PBE+D3(BJ) gives Se (#12) a minimum distance from Se to any other atom of 2.651 angstrom.